Compound, Symmetry, Case, Functional, Remark, Result
the reaction Al(CH3CH(CH2)CH3)2(MeCp)* → Al(CH3CH(CH2)CH3)2* + (MeCp)* on Al-terminated D023-ZrAl3(110), -, -, r²SCAN+rVV10//rev-vdW-DF2, this method puts whole depositions too far uphill, energy of reaction with all species adsorbed separately -0.75 eV
wurtzite GaN, P63mc, "interstitial Ru, charge +1, spin 1/2, about Cs symmetry, nucleus: Ga with 4 N at 1.93 to 1.95 Å, 3.93 Å from the atom with the most spin", HSE06, this charge is never the stable one; the isotropic part lacks core polarization, smallest-magnitude principal value of the ⁶⁹Ga hyperfine tensor 33.6 MHz; ⁶⁹Ga principal hyperfine coupling constant (second largest in magnitude) 34.1 MHz; ⁶⁹Ga principal hyperfine coupling constant (largest in magnitude) 46.3 MHz
O vacancy near the interface of SiO₂ on the polar faces of Al₀.₂₅Ga₀.₇₅N, -, "4.1 Å into the amorphous SiO2 from interface 2, the N face, (000-1), of Al0.25Ga0.75N against SiO2, at a site bonded to 2 Si", HSE06, one site in one model, "integrated spin density in charge state +1 1 μ_B; shortest Si-Si distance across the vacancy in charge state +1 2.68 Å; largest atomic Hirshfeld spin population, on Si, charge state +1 0.29 μ_B"
H abstraction from (CH₃)₂NNH₂* to give CH₃N(CH₂)NH₂* and H* on Mo(110) bearing 1.7 PhEt per nm², -, "1.75 nm² cell, PhEt: ethylbenzene", r²SCAN+rVV10//rev-vdW-DF2, the same calculation in rev-vdW-DF2 missed its lab check on clean surfaces' barriers; the search may have missed a lower arrangement of the layer; any barrier to entering the layer is left out, apparent activation energy relative to the gas-phase reactant -1.08 eV
breakdown of CoH(PF₃) already adsorbed on Co/Si-terminated CoSi₂(110) into CoH* and PF₃*, -, -, rev-vdW-DF2, this method puts whole depositions too far uphill, energy of reaction with all species adsorbed separately -0.75 eV
an antiparallel bilayer of BN sliding from Ab Ba to Ab Cb stacking, -, "sites lettered from the bottom, anions in capitals", optB86b-vdW, not checked against measurements, peak interlayer shear stress (out of Ab Ba stacking) 301 MPa
β-gallium oxide, -, "N-vacancy pair (N_O–V_Ga), on the Ga site with 4 O neighbours at a mean 1.84 Å and the O site with 3 Ga neighbours at a mean 1.87 Å, net spin 2 μB at charge 0 and 1 μB at charge -1", HISS, one charge is never the lowest (negative U); the host also self-traps holes; such values missed their lab check, emission bandwidth at 0 K for hole capture by a center of charge -1 0.56 eV
monoclinic hafnium oxide, -, "Lu-Cu pair (Lu_Hf–Cuᵢ), charge +2", r2SCAN, -, q_Bader(O) for one atom 3.1 Å from the defect center (lower of 2 distinct values at this distance) -1.36 e; mean Bader charge on the 2 O atoms in the higher-valued of 2 groups at 3.1 Å from the defect centre -1.17 e; Bader charge of one Hf atom 3.2 Å from the defect center 2.61 e; Bader charge of one O atom 3.3 Å from the defect center -1.36 e; Bader charge of one O atom 3.6 Å from the defect center -1.36 e; Bader charge of one O atom 4.1 Å from the defect center -1.34 e
intermediate in the aqueous oxidation of the Si-Si bond of SiF3-SiH3 (a cluster model of silicon) by H2O2 with HCl, -, "3 further explicit waters, etchant at 1 mol/L, its parts already together, multistep oxidation; at this point: adduct", B3LYP-D4/C-PCM, -, Si–Si_LG distance (LG: leaving group) 2.357 Å; length of the new Si-O bond 1.820 Å; angle between the newly bound group and the leaving group at the reaction center 88 °
"clean, fully strained Si₀.₅Ge₀.₅(001)-2×1, lattice-matched in plane to Si (strain −2.0%)", -, "reaction S (adatom) + Si (top layer) → S (top layer) + Si (adatom) (an adatom's exchange into the top layer), 2.36 nm² cell", r²SCAN+rVV10, not checked against measurements; one random arrangement of the alloy, reaction energy 0.50 eV
polar orthorhombic (Pca21) ZrO₂ with Ba on 6.25% of the cation sites and Nb on 12.5% of the cation sites, -, "stress-free, one quasi-random Zr26Nb4Ba2O64 cell", r2SCAN, not checked against measurements, calculated bandgap (counting any defect levels) 3.01 eV
SiH3(NMe2) adsorbed on bare RuO₂(110), -, "coverage 0.85 per nm², intact", rev-vdW-DF2, "at best metastable, as a reacted form is lower in r2SCAN+rVV10", "min. d(H–Ru), adsorbate H to surface Ru 1.87 Å"
reaction Rh(EtCp)(cod)* → Rh(cyclo[CH2CH2CHCHCH2CHCHCH])(EtCp)* + H* on Rh(111) precovered with 1.3 (EtCp) per nm², -, "1.57 nm² cell, cod: 1,5-cyclooctadiene", harmonic transition-state theory on optB88-vdW//rev-vdW-DF2, "the same calculation in rev-vdW-DF2 missed its lab check on clean surfaces' barriers; may be too fast, as any rise to the separated fragments isn't counted", log10 of the forward rate coefficient in s⁻¹ at 200 °C 7.8; log10 of the forward rate coefficient in s⁻¹ at 300 °C 8.6; log10 of the forward rate coefficient in s⁻¹ at 400 °C 9.2
one Br atom on free-standing monolayer h-BN with a four-atom hole (one N and its three neighbours) whose 6 rim atoms each carry one H, -, -, rev-vdW-DF2 on r²SCAN+rVV10 geometries, "r2SCAN+rVV10 missed the one such barrier measured; partly strain, at r2SCAN+rVV10's lattice constant", "energy of the penetration transition state with respect to the isolated atom 0.92 eV; transition-state energy for passing through the sheet, relative to ½ Br₂ 2.16 eV; transition-state energy for passing through, relative to an adatom on the pristine sheet 1.51 eV"
HfZrO₄ (HZO), No. 7, "F-Ta pair (F_O–Ta_Hf), polar orthorhombic phase, Hf and Zr in alternate (001) planes, charge -1, spin 1/2, on the O site with 2 Hf and 2 Zr at a mean 2.19 Å, about C1 symmetry, nucleus: O with 2 Zr at 2.04 to 2.21 Å and 1 Hf at 2.11 Å, 3.56 Å from the atom with the most spin", HSE06, this charge is never the stable one, ¹⁷O A_iso -9.04 MHz; ¹⁷O anisotropic hfi parameter (A∥ − a)/2 -2.75 MHz; quadrupolar coupling constant χ of oxygen-17 1.35 MHz; nuclear quadrupole coupling asymmetry η 0.75; N↑ − N↓ in the atom's Voronoi cell 0.036 electrons; site-projected net spin of s character (PAW sphere) 0.001 electrons
monoclinic (P21/c) ZrO₂ where Y occupies 3.12% of the cation sites and Cl occupies 1.56% of the anion sites, -, "stress-free, one quasi-random Zr31YO63Cl cell", r²SCAN+rVV10, -, ECN(Cl) 3.3; mean interatomic distance from Cl to its bonded neighbors 2.540 Å